Computed values

| Crystal | Symmetry | Case | Theory | Remark | γ<sub>surf</sub> [J m-2] |
|---|---|---|---|---|---|
| (11-20) hexagonal ordered Hf<sub>0.5</sub>Zr<sub>0.5</sub>C surface | P-6m2, No. 187 | 5.0 Å film | DFT (PBEsol) | - | 3.64 |
| (001) monoclinic HfSe<sub>2</sub> surface | P2<sub>1</sub>/c, No. 14 | 9.9 Å film | DFT (PBE) | - | 0.56 |
| (11-20) rhombohedral PdAu surface | R-3m, No. 166 | 8.4 Å film | EAM (force field) | - | 1.43 |
| (010) orthorhombic TiIrO<sub>4</sub> surface | Cmmm, No. 65 | 6.5 Å film | PW91 | doubtful: it includes the strain energy of another functional's geometry | 0.83 |